r2SCAN with semicore states run on a-In–Ga–Zn–O with cation ratio In:Ga:Zn = 2:1:3, O atom (bonded to 3 In and 1 Zn at 2.10 to 2.43 Å), sample 7, generated by quenching, no defect introduced (remark: such values missed their lab check; a learned potential made the glass; the sign means little, as η is near 1) finished: ¹⁷O quadrupole coupling C_Q (eQV_zz/h) = 3.25 MHz